DFT (LDA) gives Sc2SeS in R-3m a magnetic moment per atom of 0.00 Bohr magnetons per atom.

r2SCAN+rVV10 gives MgCdZn2Se4 in I-4 a magnetic moment per atom of 0.00 Bohr magnetons per atom.